Computed values

Within r2SCAN on r2SCAN+rVV10 geometries, a surface Mo atom (bonded to 10 Mo, and to O and 2 N of the adsorbate; level with the adsorbate-free surface's top heavy atom) beside intact adsorbed N2O on bare (110)-oriented molybdenum surface (adsorption density 0.89 nm⁻²) (remark: at best metastable, as a reacted form is lower) is found to have a Bader charge of Mo (ground state) of 0.55 e and a Bader charge of Mo (with the core hole, counting its charge) of 0.10 e.